When CaHfO (F-43m) is calculated with r2SCAN, the formation energy is -1.6 eV per atom.
We ran PBEsol+DMFT at 600 K with a fixed double counting on triclinic Ni2Fe4Y9 (P-1) (double counting: fixed, bands: pbesol, kelvin: 600) and found that its magnetic ions' share of the states at the poorer edge of the gap by DMFT, taken as 0 if there is no gap or a wide band sets it is 0.00 %.
When CuIrO4 (Cmmm) is calculated with r2SCAN, the magnetic moment is 0.0 μB per atom.
When MoTcBr7 (P2/c) is calculated with r2SCAN+rVV10, the largest atomic moment is 1.92 μB, the magnetisation is 0.00 T and the lead of parallel spins over the best other order is -68 meV per magnetic atom.
We ran r2SCAN+rVV10 on troilite (iron monosulfide) and found that its density is 4.92 g/cm³ and its cohesive energy is 4.53 eV/atom. When it is measured, the density is 4.84 g/cm³ (troilite, X-ray density). When FeS (phase not stated) is measured, the cohesive energy is 792 kJ/mol (heats of formation).
We ran r2SCAN on Li2Lu3Si3 (Cmcm) and found that its density is 6.80 g/cm³, its energy above competing phases is 83 meV/atom, its cohesive energy is 4.37 eV/atom and its states at Fermi level is 0.25 per eV per atom.
We ran r2SCAN+rVV10 on BiCuInSe4 (P3m1) and found that its magnetic moment is 0.0 μB per atom.
When monoclinic SnCuW2 (Pm) is calculated with r2SCAN, the volume is 19 Å³ per atom.
We ran r2SCAN+rVV10 on triclinic AuCAs (P-1) and found that its formation energy is 0.1 eV per atom.
We ran r2SCAN on Hf4VC3P2 (P-3m1) and found that its shear modulus is 150 GPa and its Young's modulus is 357 GPa.
When cubic GaIn3O6 (Ia-3) is calculated with r2SCAN, the shear modulus is 72 GPa and the Young's modulus is 190 GPa.
We ran r2SCAN+rVV10 on TlAg2IO6 (R-3) and found that its magnetic moment is 0.0 μB per atom.